Simulation summary

Q: What does HSE06 give for a Rh substitutional in Si (charge 0, spin 1/2, about C3v symmetry, nucleus: Si with 4 Si at 2.34 to 2.35 Å, 2.34 Å from the atom with the most spin, mean of 3 alike) (remark: sensitive to the k-mesh; the isotropic part lacks core polarization)?
A: The isotropic ²⁹Si hyperfine coupling a is 3.79 MHz and the axial ²⁹Si hyperfine coupling b (A∥ = a + 2b) is 0.53 MHz.